When thermal ALD of Ir on Ir(100) from Ir(CH2CHCH2)(CO)3, then O3, then H2 (doses: 10 Pa for 2 s then 100 Pa for 10 s then 100 Pa for 10 s, with 5 s purges) is calculated with a mean-field microkinetic model on rev-vdW-DF2 (worse than guessing on published processes) (remark: this model missed its lab check; the precursor already loosens a ligand as it lands; the model has no sink for the precursor's carbon, so any that stays limits growth; self-limited growth), the net Ir growth per cycle (200 °C) is 4.9 atoms/nm².